Compound & Space group & Method & Formation energy [eV/atom] \\
\hline
AgBS2 & I-42d & PBE & -0.24 \\
CdZnSSe & P3m1 & PBEsol & -0.61 \\